Computed values

We ran PBEsol on HfWVC3 (P3m1) and found that its cell volume per atom is 10.3 Å³/atom.
When Ti2VC3 (I4/mmm) is calculated with r2SCAN, the cell volume per atom is 9.7 Å³/atom.